Simulation summary

Sr2CdTeO6 (#12) / HSE06 / separation of the closest pair of atoms: 1.920 angstrom
BaIn3Bi2 (C2/m) / PBEsol / separation of the closest pair of atoms: 2.950 angstrom
Hf2NiGeSi (#12) / r2SCAN / separation of the closest pair of atoms: 2.254 angstrom
Ti3VC2N2 (#8) / r2SCAN / separation of the closest pair of atoms: 2.044 angstrom
La6RuTe5 (#12) / r2SCAN / separation of the closest pair of atoms: 2.802 angstrom
Mn2Fe3Ni2 (#12) / PBEsol (remark: not the ground state; doubtful) / separation of the closest pair of atoms: 2.337 angstrom
Pd2In (#12) / r2SCAN / separation of the closest pair of atoms: 2.728 angstrom
La4GeSb (#11) / r2SCAN / separation of the closest pair of atoms: 3.011 angstrom
ordered In0.6Ga0.4P0.2As0.8 (#8) / HSE06 / separation of the closest pair of atoms: 2.378 angstrom
La4Pd2Sn5 (C2/m) / r2SCAN / separation of the closest pair of atoms: 2.733 angstrom
Sn5S6 (C2/m) / r2SCAN / separation of the closest pair of atoms: 2.566 angstrom
Zr2N2O (#12) / HSE06 / separation of the closest pair of atoms: 2.063 angstrom
potassium dititanate (#12) / HSE06 / separation of the closest pair of atoms: 1.700 angstrom
PdAuAg (#5) / r2SCAN / separation of the closest pair of atoms: 2.836 angstrom
Pt3Ga (I4/mcm), (101) surface, 6.7 Å film / r2SCAN (remark: doubtful: the cells may differ in a second way, such as a distortion that only some of them made, so their differences needn't come from the stated change) / separation of the closest pair of atoms: 2.525 angstrom
Cs2TaF2Br4 (C2/m) / r2SCAN / separation of the closest pair of atoms: 1.911 angstrom
Au2SnBi2 (#11) / PBEsol / separation of the closest pair of atoms: 2.721 angstrom
LiFeAl2O6 (C2/m) / HSE06 (remark: not the ground state) / separation of the closest pair of atoms: 1.841 angstrom
Rh2AsBi (P21/c) / r2SCAN / separation of the closest pair of atoms: 2.390 angstrom
Pd8AuZn2 (C2/m) / r2SCAN / separation of the closest pair of atoms: 2.630 angstrom
Cd3O2Cl2 (#14) / HSE06 / separation of the closest pair of atoms: 2.135 angstrom
ordered Cd0.8Hg0.2Se0.2Te0.8 (#8) / HSE06 / separation of the closest pair of atoms: 2.675 angstrom
BaRhPdBi2 (P21/m) / PBEsol / separation of the closest pair of atoms: 2.699 angstrom
Ni2Al5 (C2/c) / PBEsol / separation of the closest pair of atoms: 2.348 angstrom
TiV5 (#12) / r2SCAN / separation of the closest pair of atoms: 2.464 angstrom
CaMgTaN3 (P21/m) / HSE06 / separation of the closest pair of atoms: 1.935 angstrom
double perovskite Sr2InNbO6 (#14) / HSE06 / separation of the closest pair of atoms: 1.978 angstrom
Sr4SbBr5 (C2/m) / HSE06 / separation of the closest pair of atoms: 3.061 angstrom
Mn2Fe3 (C2/m) / PBEsol / separation of the closest pair of atoms: 2.384 angstrom
HfSnSe2Te2 (C2/m) / PBEsol / separation of the closest pair of atoms: 2.654 angstrom
ordered In0.6Ga0.4Te (#12) / r2SCAN / separation of the closest pair of atoms: 2.999 angstrom
Co2Pt4Ni3 (#12) / r2SCAN / separation of the closest pair of atoms: 2.410 angstrom